Simulation summary

[SevenNet-l3i5 (machine-learned potential)] Mn₄PdNi₅ in #47 (remark: doubtful: it relaxed to a cell whose proportions differ from the given one's by over 8%): bulk elastic modulus = 159 GPa
[GGA-PBEsol] TiV₄Pt₅ in #123: bulk elastic modulus = 260 GPa
[rVV10] ordered MoSe₁.₂₅Te₀.₇₅ in #8: bulk elastic modulus = 45 GPa
[GGA-PBEsol] VMoMnFeAl in R3m: bulk elastic modulus = 239 GPa